We ran PBEsol on a thin (10-10)-oriented layer of AlCu (about 7 Å thick ({211} on the underlying cubic axes)) and found that its density of states within about 0.2 eV of the Fermi level is 0.286 states/eV per atom.

We ran PBEsol on the (010) surface of Au2S3 (Fdd2) (10.6 Å film) (remark: doubtful) and found that its distance between the film's outermost nuclei is 10.20 Å and its shortest distance between two atoms is 2.238 Å.

We ran PBE on B2 AlRu (Pm-3m) and found that its density of states within about 0.4 eV of the Fermi level is 0.759 states/eV per atom.

When MoMnCo2P2 (Pmn21) is calculated with PBE, the density of states within about 0.4 eV of the Fermi level is 0.764 states/eV per atom, the spin polarisation near the Fermi level is 5.40 % and the largest spin moment on one atom is 2.736 μB.

When the (11-20) RhCu surface (P-6m2) (8.0 Å film) is calculated with LDA, the calculated band gap is 0.00 eV.

We ran PBE+D3(BJ) on ordered MoS1.25Se0.75 (Pm) and found that its lattice constant a is 5.531 Å, its lattice constant b is 3.195 Å, its lattice constant c is 12.33 Å, its density is 5.951 g/cm³, its mean distance to the nearest neighbour is 2.431 Å and its β of the conventional cell is 90.01 °.

We ran PET-MAD-S 1.6 (machine-learned potential) on MgTiB4 (Immm) and found that its shear modulus (Hill average) is 151.7 GPa, its Young's modulus (Hill average) is 341.1 GPa, its highest zone-centre vibration of the computed cell is 794.4 cm⁻¹, its energy of mixing from MgB2 and TiB2 in the P6/mmm structure is 36.94 meV/atom, its Poisson's ratio (Hill average) is 0.125 and its longitudinal speed of sound in a polycrystal is 9.958 km/s.

We ran PBE on CoVP2 (P63/mmc) and found that its lattice constant a is 3.278 Å, its lattice constant c is 10.95 Å, its density is 5.600 g/cm³, its mean distance to the nearest neighbour is 2.299 Å and its shortest distance between two atoms is 2.260 Å.

We ran PBE on Zn6SeSTe4 (C222) and found that its hole mass (harmonic mean over directions) is 0.195 m_e, its shear modulus (Hill average) is 24.03 GPa, its Young's modulus (Hill average) is 61.86 GPa, its highest zone-centre vibration of the computed cell is 255.1 cm⁻¹, its energy of mixing from Zn3STe2 and Zn3SeTe2 in the I-4m2 structure is -0.273 meV/atom and its Poisson's ratio (Hill average) is 0.287.

We ran PBEsol on Nb substituting for Zr in alpha-ZrSi (Pnma) (under -0.75% of biaxial strain in the (010) plane, 12.5% Nb) and found that its density of states within about 0.4 eV of the Fermi level is 0.348 states/eV per atom.

We ran PBEsol on the (100) MnP-type nickel monosilicide surface (12.7 Å film) and found that its surface energy is 2.44 J/m2.

We ran PBE on the (010) surface of Zn2SiO4 (Pbam) (4.7 Å film) and found that its ionization energy is 5.20 eV.

We ran PBE on the (010) marcasite iron ditelluride surface (Pnnm) (12.3 Å film) (remark: doubtful) and found that its density of states within about 0.2 eV of the Fermi level is 0.662 states/eV per atom.

When a nitrogen atom occupying a carbon lattice site (next to 6 Zr) in Hf2Zr2WC5 (R-3m) (20% N) is calculated with PBEsol, the density of states within about 0.4 eV of the Fermi level is 0.265 states/eV per atom.

We ran WC on ordered Ta0.5Nb0.5C (P-6m2) and found that its density of states within about 0.4 eV of the Fermi level is 0.425 states/eV per atom.

We ran PBEsol on the (100) surface of Sc3In2N5 (C2/m) (4.7 Å film) and found that its mean distance to the nearest neighbour is 2.053 Å, its distance between the film's outermost nuclei is 3.473 Å and its shortest distance between two atoms is 2.023 Å.

When a 2D sheet of W2NbS4Se2 (Cm) (1 layer) is calculated with optB88-vdW (remark: doubtful), the density of states at the Fermi level is 0.461 states/eV per atom.

When a 2D sheet of ordered GaSe0.5S0.5 (P3m1) (1 layer) is calculated with SCAN (remark: doubtful), the ionization energy is 6.46 eV.

When a neutral indium antisite on the aluminum site (next to 4 Al, 4 In and 4 Zr) in ordered ZrIn1.5Al1.5 (P-4m2) (32-atom cell, from the pure elements) is calculated with PBE, the defect formation energy is 0.35 eV.

When Ta6B4AlSi (C2/m) is calculated with LDA, the mean distance from Si to its 6 nearest neighbours is 2.747 Å and the mean distance from Al to its 6 nearest neighbours is 2.769 Å.

We ran PBE+D3(BJ) on neutral interstitial antimony in BiSb3Te6 (Cm) (30-atom cell) and found that its largest shift of a host atom is 0.723 Å.

We ran LAK on a sheet of ZrSnS4 (C2/m) (1 layer) and found that its ionization energy is 7.06 eV.

As measured, SiO2 (amorphous) has an electron affinity of 0.9 eV (298 K). When the (0001) alpha-quartz silica surface (7.3 Å film) is calculated with PBE, the electron affinity is 4.89 eV.

We ran PBE on Ni substituting for Cu in Li3Cu2O4 (C2/m) (16.7% Ni) and found that its density of states within about 0.4 eV of the Fermi level is 0.456 states/eV per atom and its largest spin moment on one atom is 0.299 μB.